Crystal & System & Method & Remark & Result \\
\hline
As substituting for Si at the Σ11 (113)[1-10] symmetric tilt grain boundary in fluorite CoSi2 & substituting for Si 1.4 Å from the boundary plane, one solute atom per 0.94 nm² & DFT-r2SCAN & not checked against measurements & E_seg vs. substitutional solute in bulk CoSi2 (E_seg < 0: segregation favored) 0.05 eV \\
S substituting for Si at the coincidence interface of Si-terminated CoSi2(111) with Ta-terminated WC-type TaN(0001) & one solute atom per 0.86 nm², matched at 7:12 surface cells, rotated by 10.9°, TaN strained by -2.2% and -2.2% & DFT-r2SCAN & not checked against measurements; an idealized interface, with no sites tried inside the TaN & ΔE_seg for the lowest-energy segregation site, bulk CoSi2 substitutional reference (negative = attractive) -1.04 eV \\
As substituting for Si at the coincidence interface of Si-terminated CoSi2(111) with two sheets of graphene & substituting for Si 4.6 Å from the interface plane, one solute atom per 1.10 nm², matched at 3:7 surface cells, rotated by 10.9°, graphene strained by 0.1% and 0.1% & r²SCAN+rVV10 & not checked against measurements; an idealized interface, with no sites tried inside the graphene & E_seg vs. substitutional solute in bulk CoSi2 (E_seg < 0: segregation favored) 0.03 eV \\
S substituting for Si at the coincidence interface of Si-terminated CoSi2(111) with Ru(0001) & one solute atom per 0.86 nm², matched at 7:13 surface cells, rotated by 5.2°, Ru strained by 2% and 2% & DFT-r2SCAN & not checked against measurements; an idealized interface, with no sites tried inside the Ru & ΔE_seg for the lowest-energy segregation site, bulk CoSi2 substitutional reference (negative = attractive) -0.54 eV \\
substitutional C on the Si site at the Si-terminated CoSi2(111)/β-Si3N4(0001) coincidence interface & Γ = 1/0.49 atoms/nm², 4:1 interface supercell, twisted by 0°, Si3N4 lattice strained -1.2% and -1.2% & DFT-PBEsol & not checked against measurements; an idealized interface, with no sites tried inside the Si3N4 & ΔE_seg for the lowest-energy segregation site, bulk CoSi2 substitutional reference (negative = attractive) -0.81 eV \\
Cl in place of Si at the coincidence phase boundary where Si-terminated CoSi2(111) meets Si-terminated 3C-SiC(111) & Γ = 1/1.10 atoms/nm², 9:13 interface supercell, twisted by 13.9°, SiC lattice strained 1.5% and 1.5% & RPBE & not checked against measurements; an idealized interface, with no sites tried inside the SiC & ΔE_seg for the lowest-energy segregation site, bulk CoSi2 substitutional reference (negative = attractive) -1.43 eV \\